Computed values

Li2H2OTe (Pm) by PBE+D3(BJ) => density 3.480 g/cm³, mean distance to the nearest neighbour 1.572 Å, lattice constant a 4.014 Å, lattice constant b 4.064 Å, lattice constant c 4.665 Å, β of the conventional cell 90.17 °
LaScAl2O6 (Fm-3m) by DFT (PBE) => electron effective mass 0.75 m_e
ScNi (Pm-3m, no. 221), (001) biaxial strain, ε = -1.5% by r2SCAN meta-GGA => mean Fermi velocity 6.478 10⁵ m/s, mean in-plane stress, positive in tension -3.066 GPa
NiRu (R-3m), +3.6% biaxial strain in the (0001) plane by r2SCAN meta-GGA => volume 12.9 Å³/atom